DFT results

| crystal | space group | functional | result | experimental value |
|---|---|---|---|---|
| Ba2In | #62 | r²SCAN+rVV10 | G-modulus 7 GPa; Young's modulus 18 GPa | - |
| AgCd2GaS4 | #31 | r²SCAN+rVV10 | formation energy per atom -0.7 eV per atom | - |
| Li4Sc2O5 | R3m | r2SCAN | formation energy per atom -2.8 eV per atom | - |
| β-sodium metavanadate | - | the RPA on formation and cohesion (on r²SCAN's orbitals) | RPA formation energy -2.38 eV per atom | NaVO3 (phase not stated): formation enthalpy = -1145 kJ/mol (monoclinic) |